1. Bi2AuPr (P4/nmm), gold-197 Mössbauer spectra: r2SCAN+rVV10 quadrupole splitting (Au) -0.35 mm/s, field gradient Vzz (Au) -3.34 ×10²¹ V/m², field gradient's asymmetry (Au) 0.00
2. In2ZnIr2RhY3 (Amm2), iridium-193 Mössbauer spectra: r2SCAN quadrupole splitting (Ir) 4.01 mm/s, field gradient Vzz (Ir) 25.9 ×10²¹ V/m², field gradient's asymmetry (Ir) 0.15
3. Li7AuN2 (Cmmm), 197Au Mössbauer spectrum: r2SCAN quadrupole splitting (Au) 0.54 mm/s, field gradient Vzz (Au) 4.56 ×10²¹ V/m², field gradient's asymmetry (Au) 0.86
4. Sn4IrLa2 (Amm2), iridium-193 Mössbauer spectra: r2SCAN quadrupole splitting (Ir) -0.70 mm/s, field gradient Vzz (Ir) -4.32 ×10²¹ V/m², field gradient's asymmetry (Ir) 0.52